monoclinic hafnium oxide, calcium–tungsten complex (Ca<sub>Hf</sub>–W<sub>Hf</sub>), charge -2, spin 1, about C1 symmetry, nucleus: Hf with 7 O at 2.06 to 2.25 Å, 3.41 Å from the atom with the most spin by DD-PBE0 on HSE06 geometries (remark: hardly checked against measurements for such a metal; the isotropic part lacks core polarization) → isotropic hyperfine coupling constant of ¹⁷⁷Hf 7.27 MHz, dipolar ¹⁷⁷Hf hyperfine coupling constant T (A∥ = a<sub>iso</sub> + 2T) -0.22 MHz